Computed values

Formula  Symmetry  Case  Functional  Remark  Result
cubic indium(III) phosphide  No. 216  O on the P site, neutral charge state with 1 unpaired electron  HSE06 (partly with r²SCAN force constants) + T-matrix and Boltzmann transport  the same calculation in r2SCAN missed its lab check; leaves out scattering by the defect's spin or reorientation  n<sub>defect</sub> for a 10% reduction in κ<sub>L</sub> at room temperature 1.7e+19 per cm³; n<sub>defect</sub> for a 50% reduction in κ<sub>L</sub> at room temperature 2.6e+20 per cm³
scission of chemisorbed Ti(CH<sub>3</sub>NCH<sub>2</sub>) into adsorbed Ti and adsorbed CH<sub>3</sub>NCH<sub>2</sub> on Si/Ti-terminated Ti<sub>5</sub>Si<sub>3</sub>(0001)  -  -  harmonic transition-state theory on RPBE//rev-vdW-DF2  its magnetic state may differ from rev-vdW-DF2's  log10 of the forward rate constant in s⁻¹ at 200 °C 5.3; log10 of the forward rate constant in s⁻¹ at 300 °C 6.6; log10 of the forward rate constant in s⁻¹ at 400 °C 7.6
V2N  P-31m  dissolved Cu, rich limits set by the pure elements or spontaneous vacancies, ignoring other compounds  PBEsol on r²SCAN geometries  not checked against measurements  Q<sub>int</sub> (equilibrium, V-rich, from the most stable site) 3.19 eV; Q<sub>int</sub> (equilibrium, N-rich, from the most stable site) 4.87 eV
chlorine interstitial (Cl_i) in amorphous In-Ga oxide with In:Ga = 2:1  -  averaged over sites, E<sub>F</sub> = CBM, ½Cl<sub>2</sub> reference  r²SCAN  a learned potential made the glass; not checked against measurements  formation energy in charge state -1 -0.34 eV
amorphous Ga-Zn oxide (Ga:Zn = 1:2)  -  O atom (bonded to 1 Ga and 2 Zn; 3.37 Å from the defect) at interstitial H (charge -1; as a hydroxyl; nearest metals Ga at 2.4 Å, Zn at 2.5 Å, Zn at 2.5 Å, Zn at 2.6 Å and Zn at 3.0 Å)  HSE06 on r²SCAN geometries  such values missed their lab check; a learned potential made the glass; it may ionize in a larger cell; metals trap two of the electrons, and in HSE06 such forms are almost never as stable as charge +1  ¹⁷O quadrupolar coupling constant C_Q 4.90 MHz
gas-phase dissociation AlMeBr → AlMe + Br  -  -  B2GP-PLYP-D3(BJ)//ωB97X-D3(BJ)  not checked against measurements  energy required to break the bond at T = 0 K 2.96 eV
Zn<sub>5</sub>Ba  No. 63  r2SCAN-relaxed structure, c < b < a  LAK + Boltzmann transport with a constant mean free path  not checked against measurements  three-axis-averaged transverse orbital Δρ/ρ(0) at Bℓ = 100 T nm (ℓ the mean free path) 3.7 %; three-axis-averaged transverse orbital Δρ/ρ(0) at Bℓ = 1000 T nm (ℓ the mean free path) 74 %; orbital contribution to the longitudinal magnetoresistance at Bλ = 100 T nm, averaged over x, y and z 1.3 %; orbital contribution to the longitudinal magnetoresistance at Bλ = 1000 T nm, averaged over x, y and z 22 %
(0001) surface of graphite  -  one impact of a neutral 42 eV Ar atom, incident along the normal, on a line that passes 0.08 Å from C at the top and 1.36 Å from C at the top, slab at 0 K, at the moment of the greatest force on the projectile  r²SCAN  not checked against measurements; one trajectory, not a mean  relative potential energy (reference: substrate at rest, projectile far from the surface) 20.24 eV
Zr(NMe2)4 adsorbed on bare anatase TiO2(101)  -  associative (non-dissociative) adsorption at 0.52 nm⁻²  ωB97M-V//r²SCAN+rVV10  not checked against measurements; partly dissociated, with a bond stretched by over 18%  adsorbate binding energy E<sub>b</sub> (more negative = stronger binding) -3.95 eV
SiHCl<sub>3</sub>* → SiCl<sub>3</sub>* + H* on Ni/Si-terminated NiSi(111)  -  -  rev-vdW-DF2  not checked against measurements  surface reaction energy ΔE, each adsorbate in its own cell -1.32 eV
loss of one H atom from adsorbed CHNH to the Mo(110) surface, leaving HCN* and H*  -  -  harmonic transition-state theory on r²SCAN+rVV10//rev-vdW-DF2  the same calculation in rev-vdW-DF2 missed its lab check on barriers  log10 of the forward rate constant in s⁻¹ at 200 °C 3.0; log10 of the forward rate constant in s⁻¹ at 300 °C 4.9; log10 of the forward rate constant in s⁻¹ at 400 °C 6.1; log10 of the reverse rate constant in s⁻¹ at 300 °C, per site at unit coverages -2.6
otherwise H-covered Si(001)-2×1  -  loss peak (mostly the Ge-H stretch of GeH2 bonded to two Si; the higher in wavenumber of 2 such) in the infrared difference spectrum (after less before, reacting groups only, field normal to the surface, 20 cm-1 line width) of the step Cl* + H* → HCl(g) (with both atoms from the first of two neighbouring top atoms that aren't dimerised (SiH-Cl and GeH-H); each site atom also has an outer H), 2.4 nm² cell  r²SCAN+rVV10  not checked against measurements; this method's intensities are noisy on Si and Ge, and weak ones by twofold or more; the product may have lower forms  lost infrared intensity, normalised to one cell and quoted for a single line of matching height 5.9 km/mol
alpha-SnO  P4/nmm  Fe on Sn's site  r²SCAN+rVV10  -  unpaired-electron count n<sub>unp</sub> at a net charge of 0 4; Fe site-projected magnetic moment inside the PAW augmentation sphere, defect charge 0 3.61 μB
InAl7N8  Cm  C on N's site, an ordered alloy, on the 2a site with 4 Al neighbours at a mean 1.92 Å  HSE06  not checked against measurements  ZPL (e⁻ capture at q = 0) 2.99 eV; relaxation energy for electron capture in charge state 0 0.74 eV; average phonon energy ⟨ħω⟩ for electron trapping at a defect of charge 0 75 meV; lower bound to the Huang-Rhys S factor for electron capture at a centre in charge state 0 9.8; classical CC-diagram barrier to nonradiative electron trapping by a defect of charge 0 1.71 eV; vertical emission energy for radiative electron capture by the 0 state 2.25 eV
GaAs (F-43m) with Mg on 6.25% of the Ga sites (1.4×10²¹ cm⁻³)  -  periodic array of neutral dopants, at the undoped r2SCAN lattice, no spin-orbit coupling  r²SCAN  not checked against measurements  Fermi level depth below the valence band maximum (undoped host, rigid-band approximation, same hole concentration) 0.348 eV; rigid-band density of states at the Fermi level of the undoped host at the same hole concentration 6.4e+21 per eV per cm³
hydrogen interstitial (H_i) in amorphous In-Ga oxide with In:Ga = 1:5  -  charge +1, hydroxyl O bonded to Ga at 1.88 and 1.88 Å, next O at 2.02 Å from H  r²SCAN  a learned potential made the glass; this method's wavenumbers just missed their lab check  harmonic O–H stretch wavenumber 3626 cm⁻¹; r(O–H) 0.971 Å; Bader charge of the hydrogen atom 0.63 e